Within PBEsol on r²SCAN+rVV10 geometries, perovskite BaZrO3 with 1 Y for Zr and 1 interstitial H in 8 formula units (lowest arrangement found, stress-free, space group P1, pseudocubic axes a ≤ b ≤ c) (remark: not checked against measurements) is found to have a mean Born dynamical charge of barium in the a direction of 2.70 e, an average Ba Born charge Z* parallel to b of 2.72 e, a mean barium Born dynamical charge along c of 2.78 e, a mean Born dynamical charge of zirconium in the a direction of 5.97 e, an average Zr Born charge Z* parallel to b of 5.82 e and a mean zirconium Born dynamical charge along c of 5.98 e.